DFT results

At the HSE06 level, an O vacancy near the interface of SiO2 on 4H-SiC(1-100) (2.6 Å into the amorphous SiO2 from interface 2, at a site bonded to 2 Si) (remark: one site in one model; a metastable level; this method missed its lab check) shows a vertical level above valence band of 4H-SiC (charge +2 to +1) of 2.70 eV, a relaxation energy after the vertical transition (charge +2 to +1) of 2.20 eV and a mass-weighted displacement ΔQ between the charge states (+2/+1) of 5.3 amu^½ Å.